Calculated properties

With r2SCAN+rVV10, we obtain for the etch step (*C)3CH + H2O(g) → (*C)2CH(OH) + *CH (H2O breaking the C-C back bond) on diamond(111):H at one monolayer, one H bonded to each outermost C atom (0.88 nm² cell) a C-O distance at the transition state (a bond that the reaction forms) of 1.95 Å, a C-H distance at the transition state (a bond that the reaction forms) of 1.08 Å, a O-H distance at the transition state (a bond that the reaction breaks) of 2.03 Å, a C-C distance at the transition state (a bond that the reaction breaks) of 2.37 Å and a lower bound on the transition state's imaginary frequency of 493 cm-1.